Calculated properties

When AlGaS3 (space group R32, no. 155) is calculated with DFT-PBEsol (remark: without LO-TO splitting), the highest zone-center phonon is 395 cm-1.
When BaPdNiAs2 (space group I-4m2, no. 119) (+0.5% (110) biaxial strain) is calculated with DFT-PBEsol, the volume is 21 Å³/atom.